DFT results

The reaction HfCl4 → HfCl3* + Cl* at a full inhibitor layer of butylsilane (bound by SiH3(nBu) → SiC4H10* + H2; 6.3 per nm²), less one molecule per cell, on bare Ru(0001) (1.57 nm² cell, gas at 10 Pa) was studied in transition-state theory on r2SCAN+rVV10 (remark: not checked against measurements; from a constrained structure, not a true saddle; the inhibitors move aside, over an unknown barrier; the product can fall back, so it assumes a further step that takes 1 s; the reference layer relaxed to a lower form; the top may be a constrained point on the way into the layer; with estimated vibrations), where its log10 of the net rate per site in s⁻¹, ignoring competing reactions (150 °C) equals -23.7, its log10 of the net rate per site in s⁻¹, ignoring competing reactions (250 °C) equals -19.4 and its log10 of the net rate per site in s⁻¹, ignoring competing reactions (350 °C) equals -17.8. Within transition-state theory on r2SCAN+rVV10, diethylzinc adsorbed on a full inhibitor layer of (dimethylamino)trimethylsilane (bound by SiMe3(NMe2) + H* → SiC3H9* + C2H7N; 2.7 per nm²) on a-Al2O3 with a surface OH coverage of 7.2 per nm² (1.11 nm² surface unit cell, gas-phase pressure of 10 Pa) (remark: not checked against measurements; one patch of a glass that a learned potential made; the slab has a lower form; with estimated vibrations) is found to have a log10 of the equilibrium fractional coverage by the intact molecule, ignoring reactions (250 °C) of -6.6. Within transition-state theory on r2SCAN+rVV10, HfCl4 adsorbed on a full inhibitor layer of dichlorodimethylsilane (bound by SiMe2Cl2 + H* → SiC2H6Cl* + HCl; 3.3 per nm²) on a-HfO2 with a surface OH coverage of 6.7 per nm² (1.19 nm² surface unit cell, gas-phase pressure of 10 Pa) (remark: not checked against measurements; one patch of a glass that a learned potential made; with estimated vibrations) is found to have a log10 of the equilibrium fractional coverage by the intact molecule, ignoring reactions (250 °C) of -7.6. Within transition-state theory on HSE06-D3(BJ)//r2SCAN+rVV10, the reaction AlHMe2 → AlC2H6* + H* (AlHMe2 = hydridodimethylaluminium) on a-SiO2 with a surface OH coverage of 4.1 per nm² (1.45 nm² surface unit cell, gas-phase pressure of 10 Pa) (remark: r2SCAN+rVV10 missed its lab check on sticking probabilities; one patch of a glass that a learned potential made; the slab has a lower form; with estimated vibrations) is found to have a log10 of the net rate per site in s⁻¹, ignoring competing reactions (150 °C) of -0.9, a log10 of the net rate per site in s⁻¹, ignoring competing reactions (250 °C) of 0.2, a log10 of the net rate per site in s⁻¹, ignoring competing reactions (350 °C) of 0.0 and a log10 of the net rate per site in s⁻¹, ignoring competing reactions (450 °C) of -0.3. Dicarbonyl(methylcyclopentadienyl)(nitrosyl)molybdenum adsorbed on a full inhibitor layer of aniline (bound by aniline → C6H6N* + ½ H2; 4.5 per nm²), less one molecule per cell, on clean TiN(100) (1.78 nm² of surface per supercell) was studied in transition-state theory on rev-vdW-DF2//r2SCAN+rVV10 (remark: not checked against measurements; its electronic state is in doubt; with estimated vibrations), where its Arrhenius activation energy of molecular desorption (250 °C) equals 0.55 eV, its log10 of the rate constant of molecular desorption in s⁻¹ (150 °C) equals 11.3 and its log10 of the rate constant of molecular desorption in s⁻¹ (250 °C) equals 12.6. Within transition-state theory on optB88-vdW//r2SCAN+rVV10, HfCl4 adsorbed on a full inhibitor layer of 1-octanethiol (bound by OctSH → C8H17S* + ½ H2; 6.1 per nm²) on bare W(110) (1.48 nm² cell, gas at 10 Pa) (remark: not checked against measurements; with estimated vibrations) is found to have a log10 of the equilibrium fractional coverage by the intact molecule, ignoring reactions (250 °C) of -9.5. Bis(N,N'-diisopropylacetamidinato)manganese adsorbed on a-Si3N4 with 4.3 NH2/nm² and 4.3 NH/nm² (2.33 nm² surface unit cell, gas-phase pressure of 10 Pa) was studied in transition-state theory on rev-vdW-DF2//r2SCAN+rVV10 (remark: not checked against measurements; one patch of a glass that a learned potential made; the adsorbed molecule has a nearly broken bond; the slab has a lower form), where its log10 of the equilibrium fractional coverage by the intact molecule, ignoring reactions (250 °C) equals -9.1. Bis(ethylcyclopentadienyl)ruthenium adsorbed on a full inhibitor layer of (dimethylamino)trimethylsilane (bound by SiMe3(NMe2) + H* → SiC3H9* + C2H7N; 2.7 per nm²) on a-MoO3 with 4.1 OH/nm² (Mo native oxide model) (1.46 nm² of surface per supercell) was studied in transition-state theory on r2SCAN+rVV10 (remark: not checked against measurements; one patch of a glass that a learned potential made; with estimated vibrations), where its Arrhenius activation energy of molecular desorption (250 °C) equals 0.67 eV, its log10 of the prefactor of molecular desorption in s⁻¹ (250 °C) equals 18.2, its log10 of the rate constant of molecular desorption in s⁻¹ (150 °C) equals 10.3, its log10 of the rate constant of molecular desorption in s⁻¹ (250 °C) equals 11.8 and its log10 of the rate constant of molecular desorption in s⁻¹ (350 °C) equals 12.8. Within optB88-vdW//r2SCAN+rVV10, RuO4 adsorbed on bare rhodium(111) (0.99 nm² of surface per supercell) (remark: not checked against measurements; a bond of the adsorbed molecule is much longer than in the gas; its electronic state is in doubt; r2SCAN+rVV10's magnetism here may be an artefact) is found to have a molecular adsorption energy (negative if bound) of -2.79 eV. The reaction Hf(NMe2)4 → Hf(NMe2)3* + NMe2* (Hf(NMe2)4 = tetrakis(dimethylamido)hafnium) at a full inhibitor layer of (dimethylamino)trimethylsilane (bound by SiMe3(NMe2) → SiC5H14N* + ½ H2; 1.9 per nm²) on bare TaN(100) (cubic, distorted) (1.54 nm² surface unit cell, gas-phase pressure of 10 Pa) was studied in transition-state theory on r2SCAN+rVV10 (remark: not checked against measurements; from a constrained structure, not a true saddle; its electronic state is in doubt; the ideal slab's distortion is peculiar to this cell; the product can fall back, so it assumes a further step that takes 1 s; the top is only an upper limit; the top may be a constrained point on the way into the layer; the top of the way in, as none of the reaction's own was located; with estimated vibrations), where its log10 of the net rate per site in s⁻¹, ignoring competing reactions (150 °C) equals -13.4, its log10 of the net rate per site in s⁻¹, ignoring competing reactions (250 °C) equals -15.1 and its log10 of the net rate per site in s⁻¹, ignoring competing reactions (350 °C) equals -16.2. Within RPBE//r2SCAN+rVV10, the reaction C4H10O3P* → C4H9O3P + H* at a full inhibitor layer of butylphosphonic acid (bound by BuPO3H2 → PC4H10O3* + ½ H2; 4.8 per nm²) on bare platinum(111) (1.67 nm² of surface per supercell) (remark: r2SCAN+rVV10 missed its lab check on layers' densities and losses; the reference surface relaxed to a lower form) is found to have an activation barrier of 1.16 eV and a reaction energy (to the adsorbed products) of 0.92 eV. The reaction C2H5O* → C2H4 + OH* at a full inhibitor layer of ethanol (bound by EtOH → C2H5O* + H*; 5.1 per nm²) on clean C54-TiSi2(001) (1.57 nm² of surface per supercell) was studied in optB88-vdW//r2SCAN+rVV10 (remark: r2SCAN+rVV10 missed its lab check on layers' densities and losses; the slab has a lower form), where its reaction energy (to the adsorbed products) equals 0.81 eV, its reaction energy (to the separated products) equals 1.27 eV and its desorption energy of the gaseous product equals 0.47 eV. The reaction RuO4 → RuO3* + O* at a full inhibitor layer of butyltrihydroxysilane (bound by Si(nBu)(OH)3 → SiC4H11O3* + ½ H2; 5.4 per nm²), less one molecule per cell, on bare copper(111) (1.48 nm² surface unit cell, gas-phase pressure of 10 Pa) was studied in transition-state theory on optB88-vdW//r2SCAN+rVV10 (remark: not checked against measurements; from a constrained structure, not a true saddle; the inhibitors move aside, over an unknown barrier; the rate leaves out the wait in a deeper state, so may be far too fast; the reference layer relaxed to a lower form; the top may be a constrained point on the way into the layer; with estimated vibrations), where its log10 of the net rate per site in s⁻¹, ignoring competing reactions (150 °C) equals 0.5, its log10 of the net rate per site in s⁻¹, ignoring competing reactions (250 °C) equals -1.9 and its log10 of the net rate per site in s⁻¹, ignoring competing reactions (350 °C) equals -3.5. Within transition-state theory on optB88-vdW//r2SCAN+rVV10, the reaction Ge-H* + MoCl5 → Ge-MoCl4* + HCl on germanium (100) surface, 2×1 dimer reconstruction, with one hydrogen atom on each dimer atom (1.28 nm² surface unit cell, gas-phase pressure of 10 Pa) (remark: r2SCAN+rVV10 missed its lab check on sticking probabilities; an electron probably moves on adsorption) is found to have a log10 of the net rate per site in s⁻¹, ignoring competing reactions (150 °C) of 4.2, a log10 of the net rate per site in s⁻¹, ignoring competing reactions (250 °C) of 4.1, a log10 of the net rate per site in s⁻¹, ignoring competing reactions (350 °C) of 3.8 and a log10 of the net rate per site in s⁻¹, ignoring competing reactions (450 °C) of 3.5. Within transition-state theory on r2SCAN+rVV10, the reaction Mo(PhEt)* + H2 → MoH(PhEt·H)* on amorphous WO3 with 4.1 OH per nm² (a model of tungsten's native oxide), carrying the product of Mo(PhEt)2 → Mo(PhEt)* + PhEt (1.46 nm² surface unit cell, gas-phase pressure of 10 Pa) (remark: not checked against measurements; a higher saddle may lie on the way; a lower path may exist; one patch of a glass that a learned potential made; the precursor's own reaction is doubtful; the product can fall back, so it assumes a further step that takes 1 s; with estimated vibrations) is found to have a log10 of the net rate per site in s⁻¹, ignoring competing reactions (150 °C) of -12.8, a log10 of the net rate per site in s⁻¹, ignoring competing reactions (250 °C) of -12.3, a log10 of the net rate per site in s⁻¹, ignoring competing reactions (350 °C) of -11.9 and a log10 of the net rate per site in s⁻¹, ignoring competing reactions (450 °C) of -11.7. Within transition-state theory on rev-vdW-DF2//r2SCAN+rVV10, the reaction Ru(EtCp)(dmpd) → C14H19Ru* + H* (by C-H scission; Ru(EtCp)(dmpd) = (2,4-dimethylpentadienyl)(ethylcyclopentadienyl)ruthenium) on bare Mo(110) (1.12 nm² cell, gas at 10 Pa) (remark: this method missed its lab check on sticking probabilities; a lower path may exist; assumes that the H is carried off; crowded by its periodic images; the adsorbed molecule has a nearly broken bond) is found to have a log10 of the net rate per site in s⁻¹, ignoring competing reactions (150 °C) of 4.2, a log10 of the net rate per site in s⁻¹, ignoring competing reactions (250 °C) of 4.1, a log10 of the net rate per site in s⁻¹, ignoring competing reactions (350 °C) of 4.1 and a log10 of the net rate per site in s⁻¹, ignoring competing reactions (450 °C) of 4.1. Within transition-state theory on r2SCAN+rVV10, the reaction MoCl5 → MoCl4* + Cl* at a full inhibitor layer of butanethiol (bound by BuSH + OH* → C4H9S* + H2O; 5.7 per nm²) on wurtzite-structure (B4) CoO(0001) with 5.7 bridging OH per nm², standing in for the native oxide of cobalt (1.40 nm² surface unit cell, gas-phase pressure of 10 Pa) (remark: not checked against measurements; a higher saddle may lie on the way; a surface atom is drawn up, over an unknown barrier; from a constrained structure, not a true saddle; its electronic state is in doubt; other bonds change too; the inhibitors move aside, over an unknown barrier; the top is only an upper limit; the top may be a constrained point on the way into the layer; with estimated vibrations) is found to have a log10 of the reverse rate constant in s⁻¹ (400 °C) of -1.0. Within transition-state theory on optB88-vdW//r2SCAN+rVV10, H2 adsorbed on hydroxylated monoclinic ZrO2(-111), with 4.5 bridging OH per nm², carrying the product of O-H* + Mo(NMe2)4 → O-Mo(NMe2)3* + HNMe2 (1.33 nm² surface unit cell, gas-phase pressure of 10 Pa) (remark: not checked against measurements; a bond of the adsorbed molecule is much longer than in the gas; includes a rearrangement of the surface; the precursor's own reaction is doubtful) is found to have a log10 of the equilibrium fractional coverage by the intact molecule, ignoring reactions (250 °C) of -10.3. The reaction [C5H7O2]* + TiCl4 → Cl* + [C5H7O2]TiCl3* at a full inhibitor layer of acetylacetone (enol) (bound by Hacac + OH* → C5H7O2* + H2O; 2.0 per nm²), less one molecule per cell, on a-TiO2 with a surface OH coverage of 4.1 per nm² (1.46 nm² surface unit cell, gas-phase pressure of 10 Pa) was studied in transition-state theory on ωB97M-V//r2SCAN+rVV10 (remark: not checked against measurements; from a constrained structure, not a true saddle; one patch of a glass that a learned potential made; the product can fall back, so it assumes a further step that takes 1 s; with estimated vibrations), where its log10 of the net rate per site in s⁻¹, ignoring competing reactions (150 °C) equals -6.8, its log10 of the net rate per site in s⁻¹, ignoring competing reactions (250 °C) equals -8.0 and its log10 of the net rate per site in s⁻¹, ignoring competing reactions (350 °C) equals -8.9. Within transition-state theory on ωB97M-V//r2SCAN+rVV10, the reaction [C4H9S]* + Hf(NMe2)4 → NMe2* + [C4H9S]Hf(NMe2)3 (Hf(NMe2)4 = tetrakis(dimethylamido)hafnium) at a full inhibitor layer of butanethiol (bound by BuSH + OH* → C4H9S* + H2O; 5.8 per nm²) on (0001)-oriented hexagonal La2O3 with a hydroxyl-terminated surface carrying 10.0 OH sites per nm² (1.20 nm² surface unit cell, gas-phase pressure of 10 Pa) (remark: not checked against measurements; from a constrained structure, not a true saddle; the final products' energy is unknown; the slab has a lower form; the surface has many forms, and lower ones may exist; with estimated vibrations) is found to have a log10 of the net rate per site in s⁻¹, ignoring competing reactions (150 °C) of -108.7, a log10 of the net rate per site in s⁻¹, ignoring competing reactions (250 °C) of -89.5 and a log10 of the net rate per site in s⁻¹, ignoring competing reactions (350 °C) of -76.4. The reaction O-H* + Hf(MeCp)2Me(OMe) → O-Hf(MeCp)2(OMe)* + CH4 (Hf(MeCp)2Me(OMe) = methoxo(methyl)bis(methylcyclopentadienyl)hafnium) on OH- and H-passivated Si(100)-(2×1) with one of each on every dimer and the OH groups lined up on a single side of the row (1.18 nm² of surface per supercell) was studied in HSE06-D3(BJ)//r2SCAN+rVV10 (remark: r2SCAN+rVV10 missed its lab check on barriers), where its activation barrier (from the adsorbed state) equals 0.62 eV and its transition-state energy (relative to the separated reactants) equals -0.49 eV.